First-principles data

| Compound | Space group | System | Functional | Remark | Result |
|---|---|---|---|---|---|
| α-gallium sesquioxide | R-3c | lanthanum dopant on a gallium site | HSE | a further charge may be stable | highest stable charge 1 e |
| rock-salt PbSe | Fm-3m | Na on Pb's site | r2SCAN+rVV10 with HSE06 band edges | this method missed its lab check | highest stable charge 0.00 e; lowest stable charge -1 e |
| hafnium(IV) silicate | I4_1/amd | iron interstitial defect | HSE | a lower state may be missing; this method missed its lab check | highest stable charge 3 e; lowest stable charge -2 e |
| Ga7AlAs8 | F-43m | Zn on Ga's site, an ordered alloy, on the 24g site with 4 As neighbours at a mean 2.46 Å | r2SCAN with HSE06 band edges | this method missed its lab check | highest stable charge 0.00 e; lowest stable charge -1 e |
| ordered In0.25Al0.75As | P-43m | ruthenium interstitial defect, chemically ordered alloy | r2SCAN with HSE06 band edges | a lower state may be missing | highest stable charge 2 e |
| Al7BN8 | Cm | chromium dopant on an aluminum site, ordered compound, not a random alloy, Wyckoff site 4b, 4 × N at d_avg = 1.90 Å | r2SCAN with HSE06 band edges | this method missed its lab check | highest stable charge 3 e; lowest stable charge -2 e |
| cubic dysprosium sesquioxide | - | potassium interstitial defect | DD-RSH-CAM | a lower state may be missing; the carriers may be the host's own; a further charge may be stable; this method missed its lab check | highest stable charge 1 e; lowest stable charge 0.00 e |
| macedonite (lead(II) titanate) | - | erbium dopant on a lead site | r2SCAN with HSE06 band edges | a further charge may be stable; this method missed its lab check | highest stable charge 1 e; lowest stable charge 0.00 e |
| ordered In0.5Al0.5P | P-4m2 | ruthenium dopant on an indium site | r2SCAN with HSE06 band edges | - | highest stable charge 1 e |
| GaAlSb2 | P-4m2 | interstitial Ni, an ordered alloy | HSE | a lower state may be missing; this method missed its lab check | highest stable charge 1 e; lowest stable charge 0.00 e |
| ordered Hf0.5Zr0.5O2 | Cmmm | platinum dopant on a zirconium site | DD-RSH-CAM | a further charge may be stable | highest stable charge 2 e; lowest stable charge -4 e |
| ordered Mg0.125Zn0.875Se | F-43m | manganese interstitial defect, chemically ordered alloy | DD-RSH-CAM | a lower state may be missing; a further charge may be stable; this method missed its lab check | highest stable charge 2 e; lowest stable charge 0.00 e |